When triclinic F6NOP [P1, no. 1] is calculated with HSE06, the computed electronic band gap is 4.88 eV. When rhombohedral Ca6Li2O11Sc4 [R3m, no. 160] is calculated with r2SCAN, the computed electronic band gap is 0.00 eV. When Be2Ge5N8 [Pmn21] is calculated with HSE06, the computed electronic band gap is 3.92 eV. When orthorhombic Al2BeSe4 [Pmn21, no. 31] is calculated with DD-r2SCANH with spin-orbit coupling, the computed electronic band gap is 3.97 eV. We ran HSE06 on monoclinic Be2S4Si [P21, no. 4] and found that its computed electronic band gap is 3.53 eV. When orthorhombic AgAl3Sb2Te2 [Pmc21, no. 26] is calculated with HSE06, the computed electronic band gap is 1.65 eV. We ran HSE06 on Li4Ti3S8 [R-3m] and found that its computed electronic band gap is 0.82 eV. When rhombohedral DyInO3 [R-3, no. 148] is calculated with HSE06 (remark: 4f levels left out), the computed electronic band gap is 4.51 eV. When triclinic O9Rb4Re2 [P1, no. 1] (start: r²SCAN) is calculated with GW (G0W0 from r2SCAN), the computed electronic band gap is 5.29 eV. We ran DD-r2SCANH with spin-orbit coupling on monoclinic GeS4Tl2 [C2/m, no. 12] and found that its computed electronic band gap is 2.84 eV. We ran HSE06 on tetragonal AlLiS4Si [I-4, no. 82] and found that its computed electronic band gap is 4.52 eV. When hexagonal F3N [P63, no. 173] is calculated with r2SCAN+rVV10, the computed electronic band gap is 7.20 eV.